compound  space group  case  theory  remark  result
Lu2C3N6  No. 12  -  DFT (r2SCAN)  -  lowest optical phonon frequency at Γ (imaginary shown as negative) 85.18 1/cm; mean clamped-ion dielectric constant 4.336; n_avg (long-wavelength limit, mean over directions) 2.082
ZnIr2Te4  No. 227  -  DFT (r2SCAN)  -  lowest optical phonon frequency at Γ (imaginary shown as negative) 71.76 1/cm; average κL at 300 K 11.90 W m⁻¹ K⁻¹; mean phonon thermal conductivity κph at 300 K, excluding phonon-isotope scattering 12.22 W m⁻¹ K⁻¹
ordered Zr0.25Ti0.75S2  No. 166  at 1.5 GPa  PET-OMat-S (machine-learned potential)  -  lowest optical phonon frequency at Γ (imaginary shown as negative) -78.86 1/cm
LaAgOSe  No. 129  -  r²SCAN+D3(BJ)-ATM  -  lowest optical phonon frequency at Γ (imaginary shown as negative) 44.19 1/cm; mean clamped-ion dielectric constant 6.751; n_avg (long-wavelength limit, mean over directions) 2.598
indium(III) phosphate (InPO4)  No. 65  +3.6% shear strain between [010] and [100]  DFT (PBEsol)  doubtful: two programs disagree under PBEsol  lowest optical phonon frequency at Γ (imaginary shown as negative) -52.64 1/cm
strontium pyrotantalate (Sr2Ta2O7)  No. 63  at 20 GPa  DFT (r2SCAN)  -  lowest optical phonon frequency at Γ (imaginary shown as negative) -121.7 1/cm; mean clamped-ion dielectric constant 4.318; n_avg (long-wavelength limit, mean over directions) 2.078
velikite (Cu2HgSnS4)  -  -1.6% uniaxial strain along [100]  MACE-MPA-0 (machine-learned potential)  -  lowest optical phonon frequency at Γ (imaginary shown as negative) 44.63 1/cm
D0a NbNi3  -  +2% uniaxial strain along [010], other dimensions held  DFT (PBEsol)  -  lowest optical phonon frequency at Γ (imaginary shown as negative) 142.8 1/cm
ZrAs2O6F2  No. 164  on the lattice of ZrP2O6F2  r²SCAN+D3(BJ)  -  lowest optical phonon frequency at Γ (imaginary shown as negative) -99.65 1/cm
Ta2Al  P63/mmc  -  hybrid DFT (HSE06)  -  lowest optical phonon frequency at Γ (imaginary shown as negative) 54.83 1/cm
ReAlGe  No. 129  -  DFT (r2SCAN)  -  lowest optical phonon frequency at Γ (imaginary shown as negative) 126.0 1/cm; average κL at 300 K 18.21 W m⁻¹ K⁻¹; lattice contribution to the thermal conductivity normal to the c axis at 300 K 20.60 W m⁻¹ K⁻¹; c-axis κ_lat at 300 K 13.44 W m⁻¹ K⁻¹; mean phonon thermal conductivity κph at 300 K, excluding phonon-isotope scattering 18.93 W m⁻¹ K⁻¹
CaLa2YRu  No. 123  -  MACE-MPA-0 (machine-learned potential)  -  lowest optical phonon frequency at Γ (imaginary shown as negative) 26.18 1/cm
TiIrPtFe  No. 47  -  PET-OMat-S (machine-learned potential)  -  lowest optical phonon frequency at Γ (imaginary shown as negative) 101.0 1/cm
HfMoSn  No. 139  on the lattice of HfNbSn  DFT (PBEsol)  -  lowest optical phonon frequency at Γ (imaginary shown as negative) 55.45 1/cm
Co4Ga3Ge  No. 123  -0.5% uniaxial strain along [110]  DFT (PBEsol)  -  lowest optical phonon frequency at Γ (imaginary shown as negative) 75.60 1/cm
TaAg2Cu3  No. 99  at 4 GPa  EAM (force field)  doubtful: it relaxed to a cell whose proportions differ from the given one's by over 8%  lowest optical phonon frequency at Γ (imaginary shown as negative) 62.87 1/cm